{"compound": "Cl-covered Si(110)", "system": "reaction GeH2(g) + Cl* → GeH2Cl* (insertion in a surface bond) at a surface Si atom, 1.25 nm² cell", "method": "r²SCAN+rVV10", "remark": "includes the strain of a crowded layer", "Ge-Si distance at the transition state (a bond that the reaction forms) [Å]": 2.41, "Ge-Cl distance at the transition state (a bond that the reaction forms) [Å]": 2.69, "Si-Cl distance at the transition state (a bond that the reaction breaks) [Å]": 2.39, "lower bound on the transition state's imaginary frequency [cm-1]": 48}